Simulation summary

galena (PbS) (Fm-3m), Cr interstitial / r2SCAN+rVV10 with HSE06 band edges (remark: a lower state may be missing; a further charge may be stable; this method missed its lab check) / lowest stable net charge 0.00 e
HfSiO4 (I41/amd), Hf-site Er / DD-RSH-CAM (remark: a lower state may be missing; a further charge may be stable; this method missed its lab check) / lowest stable net charge -1 e
Ga7AlAs8 (F-43m), Ga-site Ta, atomically ordered alloy, substitution at the 4a Wyckoff site, 4 neighbouring As atoms, average site–As distance 2.46 Å / HSE06 / lowest stable net charge 0.00 e
GaAlSb2 (P-4m2), Al-site As, alloy with an ordered atomic arrangement / HSE06 / lowest stable net charge 0.00 e
Si2CN4 (Aea2), Mo on Si's site / HSE06 (remark: a charge may not be stable; the carriers may be the host's own) / lowest stable net charge -3 e
2H-MoSe2 (P63/mmc), Mo-site Er / DD-RSH-CAM (remark: a charge may not be stable; this method missed its lab check) / lowest stable net charge -3 e
1T-HfS2 (P-3m1), C on Hf's site / r2SCAN+rVV10 with HSE06 band edges (remark: a further charge may be stable) / lowest stable net charge -2 e
ZrSiO4 (I41/amd), Si-site Mo / DD-RSH-CAM (remark: the carriers may be the host's own; a charge may not be stable) / lowest stable net charge -4 e